r2SCAN on r2SCAN+rVV10 geometries predicts that the adsorbed product of the step O-SiMe2(NMe2)* + H2O → O-SiMe2(OH)* + HNMe2 (earlier: SiMe2(NMe2)2 binds at O-H and loses NMe2 as HNMe2) on (101) surface of α-cristobalite SiO<sub>2</sub> with a single-silanol density of 4.9 nm⁻² (areal coverage of 0.61 per square nanometer) (remark: the product may have lower forms) has a shift of the vacuum level by the adsorbate (relative to the adsorbate-free surface) of -0.27 eV.